According to PBEsol ΔSCF on r2SCAN+rVV10 geometries, a surface Pt atom (bonded to H and 9 Pt; level with the adsorbate-free surface's top heavy atom; one of 3 alike) beside reacted SiHCl3 (split into Cl3Si (on Pt) and H (on Pt)) on bare Pt(111) (coverage 0.94 per nm²) (remark: its lab check passed, but had no case like this; other products may be lower) has a BE(Pt 4f7/2) relative to the Fermi edge with single-line experimental calibration of 70.81 eV and a Pt 4f7/2 BE shift from the substrate signal of -0.25 eV.